According to HISS, an N vacancy with added O near the interface of Al2O3 on GaN(0001) (1.5 Å into the GaN from interface 1, the Ga face, (0001), of GaN against Al2O3) (remark: one site in one model; one charge is only metastable; the same calculation in HSE06 missed its lab check) has an ε(+1/0) − E_VBM, GaN of 4.24 eV.

At the TASK level, a Ga dangling bond (backed by three N) with added Cl near the interface of SiO2 on the polar faces of GaN (0.7 Å into the GaN from interface 1, the Ga face, (0001), of GaN against SiO2) (remark: one site in one model; one charge is only metastable; a lower structure may be missing; the passivant also bonds to other atoms; the passivant doesn't stay bonded at the defect; the defect moves or rebonds away from this site; the same calculation in HSE06 missed its lab check) shows an ε(+2/+1) − E_VBM, GaN of -0.63 eV and an ε(+2/0) − E_VBM, GaN of -0.61 eV.